DFT results

With LAK on r²SCAN geometries, we obtain for an In atom (bonded to 5 O; to 6 O without the defect; 2.36 Å from the defect) at an O vacancy (charge +2; the missing O was bonded to 3 In and 1 Zn; nearest metals In at 2.3 Å, In at 2.4 Å, In at 2.4 Å, Zn at 2.7 Å and Ga at 3.6 Å) in amorphous In-Ga-Zn oxide (In:Ga:Zn = 4:1:1) (remark: such values missed their lab check, which had only other elements; a learned potential made the glass; includes a lasting rearrangement of the glass) a ¹¹⁵In C_Q of -279 MHz.
With HSE06+rVV10 on r²SCAN+rVV10 geometries, we obtain for Ru adatom on free-standing 1H-WS2 monolayer with a WS_6 vacancy, one W removed with all six nearest S (remark: the same calculation in r2SCAN+rVV10 missed its lab check; the empty opening is metastable) an adsorption energy at the most stable site, relative to the isolated atom (positive = bound) of 6.77 eV and a relative energy of the deepest site (zero: adatom on pristine sheet) of -4.55 eV.
With scalar-relativistic PBE0, we obtain for an isolated Kr⁰–Bi⁰ atom pair (lowest-lying state found, measured from the free-atom dissociation limit) (remark: not checked against measurements; lacks spin-orbit coupling, which matters here) an interaction energy ΔE_int at 1.8 Å of 14.90 eV, an interaction energy ΔE_int at 2 Å of 7.645 eV, an interaction energy ΔE_int at 2.2 Å of 4.130 eV, an interaction energy ΔE_int at 2.4 Å of 2.472 eV, an interaction energy ΔE_int at 2.6 Å of 1.736 eV and an interaction energy ΔE_int at 2.8 Å of 0.976 eV.
With r²SCAN+rVV10, we obtain for an N atom (bonded to 2 C and Si, and to Co of the surface; one of 2 alike) of intact adsorbed SiMe2(NMe2)2 on pristine Co(0001) (at a coverage of 1.19/nm²) a d_N-C of 1.48 Å, a d_N-Si of 1.79 Å, a distance from adsorbate N to the bonded surface Co atom of 2.26 Å and a perpendicular height above the outermost heavy atom of the adsorbate-free substrate of 2.5 Å.
With DFT-r2SCAN, we obtain for HgIn [#166] (r²SCAN geometry) a ballistic conductance per unit area across the (0001) plane of 0.971 ×10¹⁵ S/m², a ballistic conductance per unit area across the (10-10) plane of 0.873 ×10¹⁵ S/m², a ballistic conductance per unit area across the (11-20) plane of 0.852 ×10¹⁵ S/m² and a ballistic conductance per unit area across the (10-11) plane of 0.884 ×10¹⁵ S/m².
Calculations on interstitial C at the interfaces of SiO2 with both polar surfaces of 4H-SiC (C-face (000-1) 4H-SiC/a-SiO2 interface 2, 2.2 Å into the SiO2, 2 O + 1 Si bonds when charged +2, 1 O + 2 Si bonds when charged -2) with DFT-HSE06 (remark: one site in one model; includes a wider rearrangement of the stack; this method missed its lab check) yield a Hubbard U of the defect level, U_eff, with q = +1 as the middle charge state of -0.09 eV, a Hubbard U of the defect level, U_eff, with q = 0 as the middle charge state of 2.36 eV and a Hubbard U of the defect level, U_eff, with q = -1 as the middle charge state of 1.10 eV.
Calculations on the reaction AsH3(g) → AsH2* + H* (dissociative adsorption) at the two atoms of one dimer (bare Ge and bare Ge) on clean strained-Ge (001) surface (2×1, −1.5% in-plane strain) (2.48 nm² supercell) with r²SCAN+rVV10 yield a d_As-Ge (new bond, final state) of 2.44 Å and a d_H-Ge (new bond, final state) of 1.54 Å.
Calculations on the gas-phase dissociative electron attachment e⁻ + Ta(OEt) → Ta⁻ + OEt with r²SCAN-D4//ωB97X-D3(BJ) (remark: not checked against measurements; an atom's spin-orbit lowering may be too small; a structure keeps a stray imaginary mode) yield a 0 K thermochemical limit for the reaction of 4.06 eV.
Calculations on an O atom (bonded to 3 Ga; 2.79 Å from the defect) at an O vacancy holding one H (charge -1; as H on metal; the missing O was bonded to 3 Ga; nearest metals Ga at 1.9 Å, Ga at 2.0 Å, Ga at 2.6 Å, Ga at 3.2 Å and Ga at 3.4 Å) in amorphous In-Ga oxide (In:Ga = 1:5) with DFT-r2SCAN (remark: such values missed their lab check; a learned potential made the glass; metals trap two of the electrons, and in HSE06 such forms are almost never as stable as charge +1) yield a NQCC C_Q for ¹⁷O of 5.40 MHz and a quadrupole asymmetry parameter η of 0.09.
Calculations on an In atom (bonded to 5 O at 2.08 to 2.24 Å) in amorphous InGaZnO4 (cooled at 270 K/ps) (defect-free, quenched sample 8) with LAK on r²SCAN geometries (remark: such values missed their lab check, which had only other elements; a learned potential made the glass) yield a ¹¹⁵In C_Q of 232 MHz.
With ωB97M-V//r²SCAN+rVV10, we obtain for HF adsorbed on bare β-Ga2O3(010) (coverage 0.73 per nm², reacted: split into F (on Ga) and H (on O), 1 F-H bond opened) (remark: not checked against measurements; the surface is metastable, as it has a lower form) an E_ads for reactive adsorption from the gas phase (negative if exothermic) of -2.60 eV.
With r²SCAN ΔSCF on r²SCAN+rVV10 geometries, we obtain for a surface Rh atom (bonded to 9 Rh, and to S of the adsorbate; 0.1 Å above the adsorbate-free surface's top heavy atom) beside intact adsorbed COS on pristine Rh(111) (at a coverage of 1.01/nm²) (remark: its lab check passed, but had no case like this; at best metastable, as a reacted form is lower) a Rh 3d5/2 binding energy (referenced to the Fermi level, calibrated to one measured line) of 307.03 eV, a binding energy offset of the rhodium 3d5/2 photoemission peak from the substrate's own peak of -0.19 eV, a Rh 3d5/2 core-level shift excluding final-state screening, relative to the same line of the substrate of -0.35 eV and a core-hole screening contribution to the Rh 3d5/2 BE shift relative to the substrate signal of 0.16 eV.
With scalar-relativistic r²SCAN, we obtain for an isolated B⁰–Kr⁰ atom pair (lowest state found, a positive value means Kr is the positive end of the dipole) a dipole moment at a separation of 1.5 Å of 5.51 D, a dipole moment at a separation of 1.6 Å of 5.28 D, a dipole moment at a separation of 1.8 Å of 4.53 D, a dipole moment at a separation of 2 Å of 3.61 D, a dipole moment at a separation of 2.2 Å of 2.75 D and a dipole moment at a separation of 2.4 Å of 2.02 D.
Calculations on the reaction Co(CO)(NO)* → Co(CO)* + NO* on Co/Si-terminated CoSi2(110) with RPBE//rev-vdW-DF2 (remark: this method puts whole depositions too far uphill) yield a ΔE_rxn (species adsorbed separately) of -1.31 eV.
Calculations on a substrate-free ultrathin film of anatase-type TiO2 (parent space group I41/amd, (112) orientation, 10 cation layers) (uncovered surfaces) with r²SCAN+rVV10 (remark: not checked against measurements) yield a mean nearest-neighbor cation–anion distance in cation layer 1 from the surface (two-face average) of 1.855 Å, a mean nearest-neighbor cation–anion distance in cation layer 2 from the surface (two-face average) of 1.938 Å, a mean nearest-neighbor cation–anion distance in cation layer 3 from the surface (two-face average) of 1.944 Å, a mean nearest-neighbor cation–anion distance in cation layer 4 from the surface (two-face average) of 1.944 Å and a mean nearest-neighbor cation–anion distance in cation layer 5 from the surface (two-face average) of 1.945 Å.
Calculations on atomic N adsorbed on dried amorphous SiO2, with strained, exposed Si and 1.4 free OH per nm² (surface coverage 0.69 /nm²) with r²SCAN+rVV10 (remark: one small patch, and a learned potential made the glass; the surface is metastable, as it has a lower form; a bond of the surface opens) yield a q_ads (Bader, net) of -0.64 e, a change in vacuum level on adsorption of 0.07 eV and a magnitude of the net Hirshfeld spin moment on the adsorbate of 0.71 Bohr magnetons.